Q: What does DD-r2SCAN give for the F_C–Va_C center in 4H-SiC (P6₃mc, no. 186) (global-minimum configuration found for each charge state) (remark: not checked against measurements)?
A: The acceptor level (0/-) above Ev is 2.43 eV, the pressure coefficient of the (0/-1) transition level relative to the valence band maximum is -1 meV/GPa and the pressure derivative of the (0/-1) level depth below the conduction-band minimum is 4 meV/GPa.

Task: estimate the RPBE//rev-vdW-DF2 result for CH₂CH(CH₂)O(a) → CH₂CHCH₂(a) + O(a) on the Ir(111) facet (remark: not checked against measurements).
Answer: reaction energy E_rxn, non-interacting separate adsorbates -0.33 eV

Q: What does r²SCAN give for an O atom (neighbours Ga at 1.92 Å (which has 3 O), In at 2.13 Å (6 O), In at 2.16 Å (5 O); 3.0 Å from the defect) at an O vacancy (charge 0; the missing O was bonded to 3 In and 1 Ga; nearest metals Ga at 1.4 Å, In at 1.8 Å, In at 2.3 Å, In at 2.9 Å and Ga at 3.7 Å) in non-crystalline In–Ga–Zn oxide with [In]:[Ga]:[Zn] = 3:2:1 (remark: such values missed their lab check; a learned potential made the glass; the structure isn't a minimum in HSE06)?
A: The electric quadrupole coupling constant C_Q of the O-17 nucleus is 2.66 MHz and the EFG asymmetry parameter η is 0.73.

Q: What does r2SCAN on HSE06 geometries give for the C_Al–Va_O center in α-Al₂O₃ (charge 0, spin 1/2, about C1 symmetry, nucleus: Al with 6 O at 1.81 to 2.03 Å, 2.4 Å from the atom with the most spin) (remark: this charge is never the stable one)?
A: The ²⁷Al quadrupolar coupling constant is -3.40 MHz and the ∫(ρ↑ − ρ↓) dV over the atom's Voronoi cell is 0.004 electrons.